crystal & space group & case & functional & result \\
\hline
Ti2SeS & P-6m2 & 4 + 4 superlattice & r²SCAN & density ρ 5.374 g cm⁻³; average nearest-neighbour interatomic distance 2.531 Å; lattice constant a 3.341 Å; c 26.43 Å; average distance between Se and its 6 nearest neighbours 2.583 Å; average distance between S and its 6 nearest neighbours 2.498 Å \\
Gd3GaO & Pm-3m & - & r²SCAN & volume 21.6 Å³/atom \\
C1 Cd1 N2 & R-3m & - & GGA-PBEsol & formation energy per atom 0.06 eV atom⁻¹ \\
Bi2 Po3 & - & nanosheet, two stacked monolayers, same orientation, polonium above deeper-lying polonium & rev-vdW-DF2 & binding energy per unit area between the two layers 0.404 J/m^2 \\
Cu1 Ge1 Ni1 Zn2 & P2/m & 1/1 superlattice & r²SCAN & electronic density of states near the Fermi level (within about 0.4 eV) 0.267 states/eV per atom \\
Ca2 Ge1 N4 Si1 & I-4 & - & optPBE-vdW & me* 0.36 m_0 \\
As2 Ga1 In1 & P3m1 & 1/1 superlattice & MACE-MPA-0+D3(BJ) (machine-learned potential) & volume 25.9 Å³/atom \\
Pt1 S1 Se1 & P3m1 & - & HSE06+D3(BJ) & calculated electronic band gap 0.47 eV \\
Co2 Fe3 Mo2 Ni3 & Pc & 2/2 superlattice & GGA-PBEsol & volume 11.3 Å³/atom \\
Ge1 Pb1 Pt4 Y2 & P-3m1 & 1/1 superlattice & r²SCAN & volume 19.9 Å³/atom \\
K1 Na1 Po1 & P4/nmm & - & r²SCAN & volume 37.4 Å³/atom \\
Heusler FeCo2Ge & - & - & PBEsol+DMFT & calculated electronic band gap 0.00 eV \\